First-principles data

When Cd2HgMg2S4Se (C2, no. 5) (C2 order with 61% unlike pairs) is calculated with DFT (PBEsol), the formation energy is -0.76 eV/atom.

We ran DFT (PBEsol) on MgIn3 (Pm-3m) and found that its ρ is 6.399 g cm⁻³, its avg. NN distance r_NN is 3.234 angstrom, its cell length a is 4.574 angstrom and its average of the 12 shortest interatomic distances from the Mg site is 3.234 angstrom. As measured, MgIn3 (Pm-3m) has a = 4.6 Å (L1_2 (AuCu3 type)).